DFT results

DFT (PBEsol) gives MgPtSi in P4/nmm (on the lattice of MgNiSi) an average DOS within approximately ±0.2 eV of the Fermi level of 0.362 states/eV per atom.
SevenNet-0 (machine-learned potential) gives Rb4MgP2 in R-3m (on the lattice of Rb4CdP2) (remark: without LO-TO splitting) an ω_max(Γ) of 426 cm-1.
LAK gives Cd3Se4Sn in Pm-3m a volume per atom of 25.4 A^3/atom.
HLE17 gives CsGeH3 in R3m a harmonic mean of the directional hole effective masses of 0.540 m_e.
DFT (PBEsol) predicts that ordered K0.2Na0.8I in R-3m has a C13 of 12.04 GPa, a C33 of 24.87 GPa, a C44 of 11.35 GPa, a Poisson's ratio (Hill) of 0.277, a longitudinal sound velocity v_l (polycrystalline) of 2.722 km s⁻¹ and an aggregate shear-wave velocity V_S of 1.512 km s⁻¹.
DFT (r2SCAN) gives BaLa2O4 in Cmcm a lowest zone-center optical phonon frequency (negative if imaginary) of 30.60 cm-1.
DFT (PBEsol) gives Be4HgS5 in I-4m2 a bulk modulus B of 89 GPa.
DFT (PBEsol) predicts that AuInPtSr in R3m has a Debye temperature (elastic) of 186.4 K.